Simulation summary

At the PET-OMat-S+D3(BJ) (machine-learned potential) level, SnTiS₄ (space group P3m1, trigonal) ((0001) plane strained biaxially by -3%) shows an elastic strain energy of 19.90 meV atom⁻¹ and a mean in-plane stress σ∥ (positive = tensile) of -5.324 GPa.

According to GGA-PBEsol, Al₃RuNb₂ (space group P6₃/mmc, hexagonal) has an enthalpy of formation of -0.46 eV per atom.

At the LDA level, Al₂Mg₂Se₅ (space group P3̄m1, trigonal) shows an enthalpy of formation of -1.00 eV per atom.

According to HSE, MgLiRbO₂ (space group C2/m, monoclinic) has a volume per atom of 14.0 Å^3/atom.

At the HSE level, GaKGeSe₂S₂ (space group C2, monoclinic) shows an enthalpy of formation of -0.78 eV per atom.

According to GGA-PBEsol, YTiB4 (space group P6/mmm) (on the lattice of YZrB4) has a density of states N(E) averaged over approximately EF ± 0.2 eV of 0.280 states/eV per atom, an isotropically averaged Drude plasma energy of 5.038 eV, a ħω_p,ab of 5.303 eV, a bare c-axis plasma frequency ωp,c of 4.462 eV, a product of resistivity and electron mean free path, averaged over directions of 12.18 10⁻¹⁶ Ω m² and a basal-plane ρλ of 11.04 10⁻¹⁶ Ω m².

According to GGA-PBEsol, Ba₂N (dibarium nitride) (space group P4/nmm, tetragonal) (in the Ba₂O lattice) has a density of states N(E) averaged over approximately EF ± 0.2 eV of 0.632 states/eV per atom, an isotropically averaged Drude plasma energy of 2.241 eV, a ħω_p,ab of 2.668 eV, a bare c-axis plasma frequency ωp,c of 0.911 eV, a product of resistivity and electron mean free path, averaged over directions of 35.56 10⁻¹⁶ Ω m² and a basal-plane ρλ of 25.29 10⁻¹⁶ Ω m².

At the rev-vdW-DF2 level, K₃FrI₄ (space group Cmmm, orthorhombic) (remark: without LO-TO splitting) shows an ω_max(Γ) of 121 1/cm.

At the HISS level, PbCoFeCr (space group F4̄3m, cubic) shows a density of states N(E) averaged over approximately EF ± 0.2 eV of 0.973 states/eV per atom, a spin polarisation in the vicinity of the Fermi level of -71.93 % and a max. atomic spin moment ms of 4.200 μB.

According to r²SCAN, Al₃Ag₂CuO₆ (space group C2/m, monoclinic) has a polycrystalline transverse sound velocity of 3.485 km s⁻¹ and a Debye temperature from elastic constants of 528.8 K.

According to GAM, Ca2SiTe4 (space group I-42m) (remark: doubtful: the cell is unstable against strain in DFT) has a bulk elastic modulus of 15 GPa.

At the r²SCAN level, Sn5SSe3Te (space group R3m) shows a volume per atom of 28.2 Å^3/atom.

At the r²SCAN level, WO₃ (tungsten trioxide) (space group Pm3̄m, cubic) ((111) plane strained biaxially by +3.6%) shows an elastic strain energy of 34.68 meV atom⁻¹ and a mean in-plane stress σ∥ (positive = tensile) of 11.18 GPa.

At the r2SCAN+D3(BJ) level, Ta₂PtS₄Se₂ (space group C2/m, monoclinic) shows a calculated density of 7.694 g/cm3, a mean NN distance of 2.423 Å, a unit-cell edge length a of 12.19 Å, a length of lattice vector b of 3.305 Å, a unit cell dimension c of 9.964 Å and a cell angle beta (conventional cell) of 114.9 degrees.

According to WC, ScLu₂Li₃Te₆ (space group P3̄1m, trigonal) has an enthalpy of formation of -1.24 eV per atom.

According to GGA-PBEsol, GeCSi₆ (space group Pm, monoclinic) has a density of states N(E) averaged over approximately EF ± 0.4 eV of 0.119 states/eV per atom, a maximum phonon frequency at Γ (simulation cell) of 689.2 1/cm and an E_mix (ref. GeSi₃ and CSi₃, both P2/m) of 19.74 meV atom⁻¹.

According to GGA-PBEsol, K3RbBeP2 (space group R3m) (remark: doubtful) has an εs of 8.6.

At the r²SCAN level, CuTi₄ (space group I4/m, tetragonal) shows a density of states N(E) averaged over approximately EF ± 0.2 eV of 1.446 states/eV per atom.

At the OFR2 level, ordered Zr₀.₅Hf₀.₅S₁.₅Te₀.₅ (space group P3m1, trigonal) ((0001) plane strained biaxially by +0.5%) shows a density of states N(E) averaged over approximately EF ± 0.2 eV of 0.231 states/eV per atom.

According to SCAN, Hf₂S (dihafnium sulfide) (space group P6₃/mmc, hexagonal) (remark: doubtful) has a density of states N(E) averaged over approximately EF ± 0.2 eV of 0.436 states/eV per atom.

At the PBEsol+DMFT level, FeSc₅S₆ (space group P3̄1m, trigonal) (remark: not the ground state) shows a largest long-lived d-shell local moment in the paramagnetic state of 2.486 μB and a largest instantaneous d-shell moment m_inst of 2.660 μB.

According to PET-OMat-S (machine-learned potential), Pb3CdSnS5 (space group R3m) (-1% uniaxial strain along [0001]) (remark: without LO-TO splitting) has an ω_max(Γ) of 239 1/cm.

At the LDA level, half-Heusler titanium cobalt antimonide ((001) in-plane biaxial strain of +2.4%, no out-of-plane cell relaxation) shows a theoretical energy band gap of 0.99 eV.

According to r²SCAN, Au₃Pt (space group Pmm2, orthorhombic) has a room-temperature resistivity of 4.8 micro-ohm cm.